{"formula": "free-standing (010) slab of polar orthorhombic (Pca21) HfO2 with 6 cation layers", "case": "polar axis c, 2×1 cell, bare, doped with 2 Gd for Hf and 1 O vacancy per 53 Å² cell, dopants in the outermost cation layer at the face with the higher vacuum level before doping", "xc": "r2SCAN+rVV10", "remark": "not checked against measurements", "mean effective coordination number of Gd": 5.0, "mean bond length of Gd [Å]": 2.228, "mean Bader charge of Gd [e]": 2.06, "shortest distance from Gd to Gd [Å]": 3.55, "shortest distance from Gd to O vacancy [Å]": 2.05, "mean change in the bond vectors far from the dopants [Å]": 0.01}